DFT results

compound; symmetry; case; theory; remark; surface energy [J/m2]; expt.
InVC2 (11-20) surface; R3m, rhombohedral; film thickness 10.2 Å; LDA; doubtful: it includes the strain energy of another functional's geometry; 1.80; -
rhodium germanide (11-20) surface; P6_3mc, hexagonal; film thickness 7.4 Å; LDA; doubtful: it includes the strain energy of another functional's geometry; 0.98; -
Ga2AlP3 (100) surface; Imm2, orthorhombic; film thickness 7.7 Å; PET-OMat-S (machine-learned potential); -; 0.80; -
InAl2AsSb2 (11-20) surface; P3m1, trigonal; film thickness 8.7 Å; WC; doubtful: it includes the strain energy of another functional's geometry; 0.50; -
rock salt vanadium monocarbide (001) surface; -; film thickness 4.1 Å; LDA; doubtful: it includes the strain energy of another functional's geometry; 1.93; VC (Fm-3m): mean surface energy = 1.35 J/m²
Ga3AlAs4 (010) surface; Cm, monoclinic; film thickness 9.9 Å; r2SCAN; doubtful: it includes the strain energy of another functional's geometry; 0.67; -
MoSi2-type Ti2Pd (100) surface; -; film thickness 7.7 Å; MEAM (force field); -; 2.86; -
GaAl4P5 (11-20) surface; R3m, rhombohedral; film thickness 5.8 Å; r2SCAN; doubtful: it includes the strain energy of another functional's geometry; 1.09; -
Mn2Co; Fmmm; (001) surface, 6.0 Å film; PBEsol; -; 3.35; -
In4P3As; Cm; (010) surface, 10.5 Å film; PET-MAD-S 1.6 (machine-learned potential); -; 0.60; -
InGaPSb (11-20) surface; P3m1, trigonal; film thickness 4.2 Å; r2SCAN; doubtful: it includes the strain energy of another functional's geometry; 0.27; -
SrSnP (100) surface; P4/nmm, tetragonal; film thickness 4.3 Å; revPBE; doubtful: it includes the strain energy of another functional's geometry; 0.63; -